Calculated properties

According to DFT-LDA, TiSiO4 in P2 (remark: doubtful) has an electron effective mass m* of 1.69 m₀. According to GGA-PBE, Ca4CSeI2 in C2/m has an electron effective mass m* of 0.53 m₀. According to GFN1-xTB (tight binding), AgCuBr2 in R-3m, #166 has an electron effective mass m* of 0.41 m₀. According to r2SCAN+D3(BJ), Sc2TaVO8 in I-4, #82 has an electron effective mass m* of 3.42 m₀. At the revPBE level, GeZr2O6 in Immm, #71 (keeping the HfZr2O6 lattice) shows an electron effective mass m* of 0.53 m₀. According to LDA (VWN), sodium tetrathiotantalate (Na3TaS4) in I-43m, #217 has an electron effective mass m* of 1.16 m₀. According to PBE+D3(BJ), SnCdO2 in P4mm (at 4.5 GPa) (remark: doubtful: the gap is so narrow that the bands may be inverted) has an electron effective mass m* of 0.35 m₀. According to GGA-PBEsol, Ag2Al2SeS3 in C2, #5 has an electron effective mass m* of 0.19 m₀.